DFT results

formula & space group & case & theory & remark & result \\
\hline
hexagonal La2O3 & P-3m1 & interstitial Li & DD-RSH-CAM & - & Li–O nearest-neighbour bond length for charge 0 2.27 Å \\
ZnInGaO$_4$ & R3m & lithium atom occupying a gallium lattice site ($\mathrm{Li_{Ga}}$) & DD-RSH-CAM & - & Li–O nearest-neighbour bond length for charge -1 1.86 Å; magnitude of the Li displacement from its lattice site for defect charge -1 0.25 Å; Li–O nearest-neighbour bond length for charge -2 2.03 Å; magnitude of the Li displacement from its lattice site for defect charge -2 0.01 Å \\
cubic Dy$_2$O$_3$ & - & lithium interstitial defect ($\mathrm{Li_{i}}$) & HSE06 & this charge state isn't settled & Li–O nearest-neighbour bond length for charge -1 1.80 Å \\
ordered Hf$_{0.5}$Zr$_{0.5}$O$_2$ & P$\bar{1}$ & lithium interstitial defect ($\mathrm{Li_{i}}$), atomically ordered alloy & HSE06 & - & Li–O nearest-neighbour bond length for charge +1 1.82 Å; Li–O nearest-neighbour bond length for charge 0 1.84 Å \\